| Compound | System | Theory | Remark | Shift in adsorption energy vs. the clean surface (positive if weaker) [eV] |
|---|---|---|---|---|
| Ir(CH3NC(CH3)NCH2)(CO)2 adsorbed on Ir(111) precovered with 6.2 CN per nm² | 1.61 nm² cell | RPBE//rev-vdW-DF2 | the same calculation in rev-vdW-DF2 missed its lab check on clean surfaces; the layer rearranges into a higher form than its reference, and a lower one may exist; the search may have missed a lower arrangement of the layer; it binds differently on the clean surface | 0.70 |